Calculated properties

With r²SCAN, we obtain for ZnPt₂Li in P4/mmm a mass density of 14.43 g/cm3, a crystal binding energy relative to isolated atoms of 4.21 eV atom⁻¹ and a Fermi-level density of states of 0.267 per eV per atom. With r2SCAN, for the best-conducting or the mean polarisation, we obtain for Al₂Ga₃Ba in I4/mmm an energy ħω_pl of the lowest plasma resonance (highest-conductivity or mean polarisation) of 12.12 eV. With PBEsol, we obtain for Ir₃RuB in P3m1 a lowest Drude plasma frequency in any crystal direction of 4.07 eV, a ħω_p (largest principal component) of 8.01 eV, an rms Fermi velocity of 5.90 10⁵ m/s, a ρ × λ of 6.2 10⁻¹⁶ Ω m², a best-axis ρλ product of 4.8 10⁻¹⁶ Ω m² and a resistivity–mean free path product along the least favorable axis of 16.2 10⁻¹⁶ Ω m². With r²SCAN, we obtain for RhAlCu₂O₄ in C2/m an E_f of -1.54 eV atom⁻¹.